DFT-LDA run on rhombohedral Sb (space group R-3m), (0001) surface, 3.7 Å film (remark: doubtful: it includes the strain energy of another functional's geometry) finished: surface energy per unit area = 0.3 J/m^2
vdW-DF2 run on In4TeSe2S (space group P3m1), neutral In vacancy (site 3 of 4), 32-atom cell, from the pure elements (remark: doubtful: it includes the strain energy of another functional's geometry) finished: formation energy = 1.7 eV
r2SCAN meta-GGA run on YCI (space group C2/m), sheet, 1 layer finished: density of states within about 0.2 eV of the Fermi energy = 0.298 states/eV per atom
WC run on Ru2CoSn (space group Fm-3m) finished: density of states within about 0.2 eV of the Fermi energy = 1.621 states/eV per atom, average Fermi velocity = 2.007 10⁵ m/s, spin polarization near the Fermi level = -21.63 %, maximum spin magnetic moment on a single atom = 1.804 Bohr magnetons